Computed values

TaV5 (P-3m1, No. 164) by r²SCAN -> lattice parameter along the a axis 4.302 Å, lattice constant c 5.298 Å, D_calc 8.522 g cm⁻³, mean distance to the closest neighbouring atom 2.581 Å, average distance from V to its 8 nearest neighbors 2.636 Å